{"compound": "interstitial hydrogen in an a-Al2O3 stack contacted on both sides by TiN(001) electrodes, with an O excess of 5.2 nm⁻²", "system": "separation of 2.5 Å from the electrode's top atomic plane facing interface 1, areal concentration 8.6×10¹³ cm⁻²", "method": "DFT (PBEsol)", "remark": "one site in one model; its own relaxation would lower it; not checked against measurements", "formation energy at the electrode's Fermi level (against H2 molecules) [eV]": -0.48}
{"compound": "the gas-phase dissociation Mo(allyl)(CO)2 → Mo(allyl)(CO) + CO", "method": "r²SCAN-D4//ωB97X-D3(BJ)", "remark": "not checked against measurements; a ground state's spin is unsure", "bond dissociation energy at 0 K [eV]": 2.03}
{"compound": "gas-phase dissociative electron attachment e⁻ + SiF(NMe2)3 → Si(NMe2)3 + F⁻", "method": "r²SCAN-D4//ωB97X-D3(BJ)", "remark": "not checked against measurements", "thermochemical threshold energy at 0 K [eV]": 3.53}
{"compound": "amorphous In-Ga oxide (In:Ga = 1:1)", "system": "O atom (bonded to 2 In and 2 Ga at 1.91 to 2.16 Å), defect-free, quenched sample 3", "method": "r²SCAN with semicore states", "remark": "such values missed their lab check; a learned potential made the glass", "quadrupole coupling C_Q of ¹⁷O [MHz]": 2.55}
{"compound": "Si at the Σ7 (321)[-111] symmetric tilt grain boundary in bcc Mo", "system": "substituting for Mo, 5.38 solute atoms per nm²", "method": "r2SCAN meta-GGA", "remark": "the solute changed the boundary's structure", "shortest Si-Mo distance [Å]": 2.42, "shortest Si-Si distance [Å]": 2.73, "Bader charge of the Si solute [e]": -0.45, "expansion normal to the boundary, relative to the clean one [Å]": -0.26}
{"compound": "tetragonal (P42/nmc) HfO2 with Y on 6.25% of the cation sites and compensating vacancies on 1.56% of the O sites, with the dopants filling adjacent cation planes in turn, normal to the polar phase's b axis", "system": "stress-free, Hf30Y2O63 cell", "method": "r²SCAN+rVV10", "remark": "this method missed its lab check; the tetragonal cell is distorted, and is tetragonal only on average", "energy relative to the polar Pca21 phase [meV per formula unit]": 45.0}
{"compound": "amorphous mixed oxide of indium, gallium and zinc in the atomic proportions 2:3:1", "system": "O atom (bonded to 1 In and 2 Ga; 1.64 Å from the defect) at interstitial H (charge -1; as a hydroxyl; nearest metals Ga at 2.5 Å, In at 2.5 Å, Ga at 2.6 Å, Ga at 3.0 Å and Ga at 3.0 Å)", "method": "r2SCAN meta-GGA", "remark": "such values missed their lab check; a learned potential made the glass; it may ionize in a larger cell; metals trap two of the electrons, and in HSE06 such forms are almost never as stable as charge +1", "quadrupole coupling C_Q of ¹⁷O [MHz]": 3.67, "field-gradient asymmetry η": 0.44}
{"compound": "wurtzite AlN co-doped with Be (4.17% of cation sites) and Ge (4.17% of cation sites)", "system": "zero external stress, random alloy modelled by one Al44Be2Ge2N48 SQS", "method": "DFT (PBEsol)", "static permittivity perpendicular to c (at fixed strain)": 8.47, "static permittivity along c (at fixed strain)": 10.00}
{"compound": "amorphous mixed oxide of indium, gallium and zinc in the atomic proportions 4:2:3", "system": "O atom (neighbours Zn at 1.98 Å (which has 4 O), Zn at 2.00 Å (4 O), In at 2.13 Å (6 O), Zn at 2.16 Å (5 O)), undefected host, quenched structure no. 4, broadening width 1 eV, energies corrected to reproduce the experimental peak in ZnO", "method": "LAK with a full core hole on r²SCAN geometries", "remark": "not checked against measurements; a learned potential made the glass", "peak cross-section of the O K-edge absorption (1st of 3 peaks) [Mb]": 1.07, "peak cross-section of the O K-edge absorption (2nd of 3 peaks) [Mb]": 0.70, "peak cross-section of the O K-edge absorption (3rd of 3 peaks) [Mb]": 0.50}
{"compound": "Ta2C", "space_group": "P-3m1", "system": "aluminum substitutional on carbon", "method": "optB86b-vdW on r²SCAN geometries", "remark": "not checked against measurements", "solution energy (against bulk Al and diamond) [eV]": 6.42}
{"compound": "wurtzite AlN co-doped with Mg (33.3% of cation sites) and Ta (16.7% of cation sites)", "system": "zero external stress, random alloy modelled by one Al24Mg16Ta8N48 SQS", "method": "DFT (PBEsol)", "longitudinal sound speed along c at open circuit [km/s]": 6.54}
{"compound": "phosphosilicate glass (PSG) with P:Si = 1:8 (Si32P4O74 model)", "system": "reaction P-O + H2O → P-OH + H-O of one molecule with one P-O bond, at the TS of one bond taken as typical, 1.54 Å long, attacked P 4-fold coordinated by O, leaving O attached to 1 P and 1 Si at 157° from the bond", "method": "r²SCAN+rVV10", "remark": "the glass is a bond-switching model; the highest of 2 saddles; the H passes by way of another atom; a higher saddle may lie on the way", "imaginary wavenumber with the rest of the glass held still [cm-1]": 921, "distance from the attacked P to the leaving O [Å]": 2.12, "distance from the attacked P to the molecule's O [Å]": 1.57, "distance from the molecule's O to the transferred H [Å]": 2.81, "distance from the leaving O to the transferred H [Å]": 1.26}
{"compound": "SiMe2(NMe2)2 adsorbed on α-cristobalite SiO2(101) with 4.9 Si-CH3 per nm²", "system": "molecularly adsorbed at 0.61 per nm²", "method": "r²SCAN+rVV10", "shortest nonbonded distance from adsorbate N to surface H [Å]": 2.47, "largest change in Si-N bond length on adsorption [Å]": 0.012}
{"compound": "gas-phase reaction Sr(OiPr)2 → Sr(OiPr) + OiPr", "method": "a collision-limit estimate on CCSD(T)//PBE0-D3(BJ)", "remark": "not checked against measurements", "log10 of an upper bound on the high-pressure rate constant in s⁻¹ (200 °C)": -25.1, "log10 of an upper bound on the high-pressure rate constant in s⁻¹ (300 °C)": -17.4, "log10 of an upper bound on the high-pressure rate constant in s⁻¹ (400 °C)": -12.1}
{"compound": "InGaZnO4 (amorphous)", "system": "Ga atom (bonded to 4 O; 3.51 Å from the defect) at an O vacancy holding one H (charge -1; as H on metal; the missing O was bonded to 2 In, 1 Ga and 1 Zn; nearest metals In at 1.6 Å, In at 2.0 Å, Zn at 2.2 Å, Ga at 3.3 Å and Ga at 3.4 Å)", "method": "r2SCAN meta-GGA", "remark": "not checked against measurements; a learned potential made the glass; metals trap two of the electrons, and in HSE06 such forms are almost never as stable as charge +1; without the cell's charged background, about 0.2 eV higher per unit of positive charge; with the core hole its sign may differ", "initial-state Ga 1s binding-energy shift (relative to its element's mean in the defect-free film) [eV]": -0.26, "initial-state Ga 1s binding-energy shift (relative to the same atom without the defect) [eV]": 0.03}
{"compound": "Ni3Mg2Si Laves phase", "method": "r2SCAN meta-GGA", "remark": "not checked against measurements", "share of the Fermi surface area (open sheets) [%]": 47, "share of the Fermi surface area (closed electron pockets) [%]": 51, "share of the Fermi surface area (closed hole pockets) [%]": 2}
{"compound": "the reaction CH2N* → CH2* + N* on Cu(111)", "method": "harmonic transition-state theory on rev-vdW-DF2", "remark": "this method missed its lab check on barriers", "log10 of the forward rate constant in s⁻¹ (200 °C)": -11.5, "log10 of the forward rate constant in s⁻¹ (300 °C)": -7.4, "log10 of the forward rate constant in s⁻¹ (400 °C)": -4.5, "log10 of the backward rate constant in s⁻¹ (300 °C, per site at unit coverages)": 8.6}
{"compound": "CH3O on Si-terminated Mo3Si(110)", "method": "RPBE//rev-vdW-DF2", "remark": "the same calculation in rev-vdW-DF2 missed its lab check", "formation energy (against CH4(g), H2O(g) and H2(g)) [eV]": 0.79}
{"compound": "interstitial H in amorphous In-Ga-Zn oxide (In:Ga:Zn = 1:1:4)", "system": "156-atom sample no. 2, Fermi level at the conduction band minimum, against ½H2", "method": "r2SCAN meta-GGA", "remark": "a learned potential made the glass; not checked against measurements; the trap may ionise in a larger cell; includes a lasting rearrangement of the glass", "formation energy at the most stable site (charge -1, as a hydroxyl beside two trapped electrons) [eV]": 0.52}
{"compound": "CH2CHCH2(a) → CH2CHCH(a) + H(a) on the Co(0001) facet", "method": "harmonic transition-state theory on r²SCAN+rVV10//rev-vdW-DF2", "remark": "the same calculation in rev-vdW-DF2 missed its lab check on barriers", "log10 of the forward rate constant in s⁻¹ (200 °C)": 6.8, "log10 of the forward rate constant in s⁻¹ (300 °C)": 7.9, "log10 of the forward rate constant in s⁻¹ (400 °C)": 8.7, "log10 of the backward rate constant in s⁻¹ (300 °C, per site at unit coverages)": 8.0}
{"compound": "2H-WSe2", "space_group": "P63/mmc", "system": "phosphorus substitutional on selenium", "method": "HSE06 hybrid DFT", "remark": "may be too deep; not checked against measurements", "transition level above valence band (0/-1) [eV]": 0.22, "transition level below conduction band (0/-1) [eV]": 1.29}
{"compound": "amorphous mixed oxide of indium, gallium and zinc in the atomic proportions 4:1:1", "system": "In atom (bonded to 5 O; 3.57 Å from the defect) at interstitial H (charge -1; as H on metal; nearest metals In at 1.9 Å, Zn at 2.0 Å, In at 2.0 Å, Ga at 3.2 Å and In at 3.5 Å)", "method": "HSE06 on r²SCAN geometries", "remark": "such values missed their lab check, which had only other elements; a learned potential made the glass; usually not the lowest form at this charge", "quadrupole coupling C_Q of ¹¹⁵In [MHz]": -164}
{"compound": "cyclo[CH2CH2CH2CH2CH2CH2](a) → cyclo[CH2CH2CH2CH2CH2CH](a) + H(a) step on an Al3Ti(110) slab with Al termination", "method": "rev-vdW-DF2", "C-H distance in the transition state (breaking bond) [Å]": 1.74, "magnitude of the transition state's imaginary frequency (rigid slab) [cm-1]": 1079, "net Bader charge on the adsorbate in the transition state [e]": -0.98, "zero-point correction to the forward barrier [eV]": -0.20}
{"compound": "amorphous WO3 slab with a surface OH density of 4.1 per nm², modeling the native oxide on tungsten", "system": "reaction Ru(tmm)(CO)3 → Ru(tmm)(CO)2* + CO (Ru(tmm)(CO)3 = tricarbonyl(trimethylenemethane)ruthenium) at a full inhibitor layer of acetic acid (bound by AcOH + OH* → C2H3O2* + H2O; 3.4 per nm²), less one molecule per cell,, 10 Pa gas pressure, 1.46 nm² cell", "method": "transition-state theory on rev-vdW-DF2//r²SCAN+rVV10", "remark": "not checked against measurements; from a constrained structure, not a true saddle; one patch of a glass that a learned potential made; with estimated vibrations", "log10 of the rate constant of the reaction from the adsorbed state in s⁻¹ (250 °C)": -4.0}
{"compound": "(021) ScSi surface", "space_group": "Cmcm", "system": "outer planes as cut: Si/Si/Sc/Sc at depths of 0.0/0.5/1.6/1.8 Å, axes: 4.0 × 9.9 × 3.7 Å", "method": "optB88-vdW//rev-vdW-DF2", "remark": "not checked against measurements", "work function [eV]": 5.1}
{"compound": "rutile GeO2", "space_group": "P42/mnm", "system": "F on O's site, in its lowest form at each charge", "method": "r2SCAN meta-GGA", "remark": "not checked against measurements", "lowest principal value of the elastic dipole (positive if it expands the crystal) (charge +1, Fermi level at the valence band top) [eV]": -4.2, "middle principal value of the elastic dipole (positive if it expands the crystal) (charge +1, Fermi level at the valence band top) [eV]": 2.8, "highest principal value of the elastic dipole (positive if it expands the crystal) (charge +1, Fermi level at the valence band top) [eV]": 9.4}
{"compound": "pair of neutral K and Lu atoms in vacuum", "system": "lowest-lying state found, central collision (b = 0), energy in the centre-of-mass frame", "method": "scalar-relativistic CCSD(T)", "remark": "not checked against measurements", "distance of closest approach (at 1 eV) [Å]": 2.575, "distance of closest approach (at 3 eV) [Å]": 2.174, "distance of closest approach (at 10 eV) [Å]": 1.763, "distance of closest approach (at 30 eV) [Å]": 1.421, "distance of closest approach (at 100 eV) [Å]": 1.086, "distance of closest approach (at 300 eV) [Å]": 0.832}
{"compound": "bare monoclinic HfO2(-111)", "system": "Cl atom (bonded to Si, and to Hf of the surface) of intact adsorbed SiMe3Cl, coverage 0.76 per nm²", "method": "r²SCAN on r²SCAN+rVV10 geometries", "remark": "at best metastable, as a reacted form is lower", "Bader charge of Cl (ground state) [e]": -0.78, "Bader charge of Cl (with the core hole, counting its charge) [e]": -0.03, "adsorbate's gain of Bader electrons with the core hole (which overstates the charge transfer)": 0.11}
{"compound": "Cu2BaSb2", "space_group": "P4/nmm", "system": "crystal structure from r2SCAN", "method": "LAK", "ballistic conductance per area (across the (001) plane) [×10¹⁵ S/m²]": 0.173, "ballistic conductance per area (across the (100) plane) [×10¹⁵ S/m²]": 0.477, "ballistic conductance per area (across the (110) plane) [×10¹⁵ S/m²]": 0.413, "ballistic conductance per area (across the (101) plane) [×10¹⁵ S/m²]": 0.448, "ballistic conductance per area (across the (111) plane) [×10¹⁵ S/m²]": 0.402}
{"compound": "clean NiSi(010) slab (Miller indices referred to the Pnma cell with b shortest)", "system": "surface Ni atom (bonded to 4 Si, and to 2 C of the adsorbate; 0.2 Å above the adsorbate-free surface's top heavy atom) beside intact adsorbed CoCp(CO)2, θ = 0.89 nm⁻²", "method": "r²SCAN ΔSCF on r²SCAN+rVV10 geometries", "remark": "its lab check passed, but had no case like this; the thin slab distorts; the surface is metastable, as it has a lower form; partly dissociated, with a bond stretched by over 18%; a bond of the surface opens", "core-level Ni 2p3/2 binding-energy shift (relative to the substrate's own line) [eV]": -0.64, "initial-state part of the Ni 2p3/2 shift (relative to the substrate's own line) [eV]": -0.59, "final-state (screening) part of the Ni 2p3/2 shift (relative to the substrate's own line) [eV]": -0.05}
{"compound": "gas-phase dissociative ionization e⁻ + SiMe(OMe)2 → SiMe(OMe) + OCH3⁺ (rearranged) + 2 e⁻", "method": "PBE0-D3(BJ)//ωB97X-D3(BJ)", "remark": "not checked against measurements", "thermochemical threshold energy at 0 K [eV]": 10.66}
{"compound": "reaction ZrI4* + SiCl3* → ZrI3* + SiCl3I* on Si-terminated ZrSi2(021) (axes c < a < b)", "method": "harmonic transition-state theory on optB88-vdW//rev-vdW-DF2", "remark": "the same calculation in rev-vdW-DF2 missed its lab check on barriers; close to its periodic image, so may depend on the cell's size; a lower minimum than the products' lies just after the saddle", "log10 of the backward rate constant in s⁻¹ (300 °C, per site at unit coverages)": 13.1}